Calculated properties

## gaseous MoCl5(thf), name: pentachloro(tetrahydrofuran)molybdenum
ωB97M-V//ωB97X-D3(BJ) results
Mo 4d share of the orbital emptied by vertical ionization: 59 %
Cl 3p share of the orbital emptied by vertical ionization: 37 %
root-mean-square radius of the orbital emptied by vertical ionization: 1.7 Å